Simulation summary

Calculations on Ag on Si's site in 4H-SiC [P63mc] (4H polytype, charge +1, spin 1, on the hexagonal site of Si, about C1 symmetry, nucleus: Si with 4 C at 1.86 to 1.89 Å, 1.86 Å from the atom with the most spin) with r²SCAN on HSE06 geometries (remark: the isotropic part lacks core polarization) yield a ²⁹Si Fermi contact term of 10.5 MHz and an A_dip(²⁹Si) (A∥ = A_iso + 2A_dip) of 0.17 MHz.